First-principles data

We ran TASK on indium substituting for hafnium near the interface of amorphous HfO2 on amorphous In3GaZn2O8 (0.0 Å deep in the a-In3GaZn2O8 layer measured from interface 1, bonded to 6 O) (remark: one site in one model; the glass itself may hold the carrier; involves a charge at which the stack's own anions bond to each other; the same calculation in HSE06 missed its lab check) and found that its Et − Ev (+1/-1), a-In3GaZn2O8 is 0.11 eV.